r²SCAN gives an O atom (neighbours Zn at 1.89 Å (which has 4 O), Zn at 2.02 Å (4 O), In at 2.15 Å (5 O), In at 2.17 Å (6 O); 2.45 Å from the defect) at interstitial H (charge 0; as H on metal; nearest metals Zn at 1.7 Å, Zn at 2.3 Å, Zn at 2.9 Å, Ga at 3.1 Å and In at 3.4 Å) in amorphous InGaZnO4 of low density (5.24 g/cm³) (remark: a learned potential made the glass; this form is never the stable one in HSE06) an isotropic ¹⁷O hyperfine coupling of -51.7 MHz, a principal ¹⁷O hyperfine value (smallest in size) of -38.2 MHz, a principal ¹⁷O hyperfine value (middle in size) of -38.4 MHz and a principal ¹⁷O hyperfine value (largest in size) of -78.6 MHz.